DFT results

gas-phase ligand exchange between NbBr5 and AlH(CH3)2 to form NbHBr4 and Al(CH3)2Br; PW6B95-D3(BJ)//ωB97X-D3(BJ) (remark: not checked against measurements); ΔrH(298 K) -68.9 kJ mol⁻¹